Relaxed structures from a DFT study of the gas-phase oxidative addition Rh(EtCp) + GeH4 → RhH(EtCp)(GeH3)

They can include metastable forms and fragments. Learned potentials proposed many of the starting structures.

A free molecule (7 C, 1 Ge, 13 H and 1 Rh atoms, singlet), relaxed in ωB97X-D3(BJ):
22
pbc="F F F"
Rh 0.873 -1.159 0.279
C -0.14 2.362 0.622
H -0.498 2.339 1.663
H -0.238 3.397 0.26
H 0.927 2.094 0.622
C -0.934 1.407 -0.266
H -0.589 1.486 -1.309
H -2 1.699 -0.271
C -0.863 -0.037 0.148
C -1.092 -1.172 -0.738
H -1.193 -1.116 -1.821
C -1.068 -2.332 0.046
H -1.142 -3.356 -0.321
C -0.945 -1.947 1.443
H -0.911 -2.636 2.287
C -0.877 -0.552 1.514
H -0.785 0.046 2.419
Ge 2.138 -0.237 -1.511
H 1.44 -0.434 -2.886
H 3.516 -0.941 -1.626
H 2.435 1.278 -1.432
H 1.946 -0.189 0.878

An intermediate (7 C, 1 Ge, 13 H and 1 Rh atoms, triplet), relaxed in ωB97X-D3(BJ):
22
pbc="F F F"
Rh 0.839 -1.414 0.028
C -0.111 2.337 0.686
H -0.442 2.326 1.737
H -0.132 3.383 0.344
H 0.933 1.988 0.659
C -1.004 1.462 -0.19
H -2.044 1.831 -0.139
H -0.702 1.556 -1.246
C -1 0.004 0.182
C -0.757 -0.555 1.473
H -0.51 0.002 2.376
C -0.932 -1.971 1.396
H -0.831 -2.672 2.224
C -1.247 -2.305 0.049
H -1.466 -3.302 -0.332
C -1.273 -1.084 -0.704
H -1.52 -0.987 -1.761
Ge 2.323 -0.183 -1.45
H 3.824 0.088 -1.229
H 2.235 -1.155 -2.652
H 1.676 1.161 -1.831
H 2.142 -0.511 0.379

A free molecule (7 C, 1 Ge, 13 H and 1 Rh atoms, singlet), relaxed in ωB97X-D3(BJ):
22
pbc="F F F"
Rh 1.354 -0.178 -0.302
C -2.491 -0.006 -0.627
H -2.753 -0.899 -0.038
H -3.427 0.412 -1.028
H -1.868 -0.334 -1.473
C -1.752 1.028 0.218
H -1.543 1.928 -0.382
H -2.404 1.358 1.047
C -0.46 0.544 0.818
C -0.161 -0.772 1.279
H -0.818 -1.638 1.226
C 1.155 -0.752 1.85
H 1.672 -1.609 2.28
C 1.666 0.571 1.771
H 2.634 0.911 2.134
C 0.681 1.37 1.101
H 0.752 2.437 0.893
Ge 1.043 -0.859 -2.402
H 2.059 -0.809 -3.57
H 2.207 -1.455 -0.839
H -0.06 -1.822 -2.943
H 2.515 0.573 -1.015
